According to HSE, triclinic CsTlCu2Br3Cl (space group P1, No. 1) (under biaxial strain of +2.4% in the (001) plane) has a theoretical Eg^dir of 3.985 eV. According to HSE06+D3, 2H-chromium disulfide (applied [11-20]–[0001] shear of +1.8%) has a theoretical Eg^dir of 1.425 eV, an energy difference ΔE with respect to the unstrained lattice of 0.069 meV/atom and a τ of 0.079 GPa. When CuAlTe2 (I-42d) at ambient pressure is measured, the band gap is 2.06 eV. At the DD-PBE0 level, monoclinic CuAlTe2 (copper aluminum telluride) (space group Pm, No. 6) (at 2 GPa) shows a theoretical Eg^dir of 1.348 eV. In experiments on SrO (Fm-3m), the smallest direct gap is 5.79 eV (NaCl structure, 2 K, at X). At the r²SCAN level, rock-salt strontia (space group Fm-3m, No. 225) shows a theoretical Eg^dir of 3.897 eV.